Simulation summary

DFT-LDA predicts that tetragonal Y₄Rh₄PbSi₃ (I4mm) (remark: doubtful: it includes the strain energy of another functional's geometry) has a formation energy per atom of -0.90 eV/atom.
r2SCAN meta-GGA gives orthorhombic SrCaMgAsP (Cmc2₁) (remark: doubtful: two programs disagree under PBEsol) a direction-averaged hole mass m_h (harmonic mean) of 0.400 m0.
DFT-LDA predicts that hexagonal SiSn (P6₃mc) (-1% biaxial strain parallel to (0001)) has a strain energy E_s of 2.664 meV atom⁻¹ and a half-trace of the in-plane stress tensor (compression negative) of -1.667 GPa.
HSE06 hybrid DFT predicts that Fe2C (I4/mcm) has a theoretical electronic band gap of 0.00 eV.